Computed values

α-Al2O3 (space group R-3c), Y on Al's site next to Zn on Al's site, charge +2, spin 3/2, about C1 symmetry by DFT-HSE06 (remark: the ground state is unsure) => net spin on all the Al atoms -0.06 electrons, net spin on all the O atoms 3.03 electrons, net spin on all the Y atoms 0.01 electrons, net spin on all the Zn atoms 0.02 electrons
wurtzite AlN (space group P63mc), Li on Al's site next to Zn on Al's site, charge -1, spin 1, about Cs symmetry by DD-PBE0 on HSE06 geometries => net spin on all the Al atoms 0.01 electrons, net spin on all the Li atoms 0.07 electrons, net spin on all the N atoms 1.91 electrons, net spin on all the Zn atoms 0.02 electrons